Calculated properties

At the rev-vdW-DF2 level, the band of the wag of SiH2 bonded to Cl and O (one mode per cell) at the reacting site after the step O-SiMe3* + SiH2Cl2 → O-SiH2Cl* + SiMe3Cl (earlier: SiMe3(NMe2) binds at O-H and loses NMe2 as HNMe2) on α-cristobalite SiO₂(101) with a single-silanol density of 4.9 nm⁻² (1.6 nm² cell) (remark: such values missed their lab check in r2SCAN+rVV10; the product may have lower forms) shows a harmonic wavenumber of 862 cm-1.